Calculated properties

Compound  Symmetry  Case  Functional  Computed absorption onset offset E_onset − Eg [eV]  Real part of the complex refractive index at 589 nm  Δn at 589 nm
Al2Si2B2O5N2(PO4)(OH)  P1  gap: HSE06, wavelength: 589, thickness: 500  an independent-particle absorption spectrum (r2SCAN, shifted to HSE06's gap)  1.15  1.61  0.090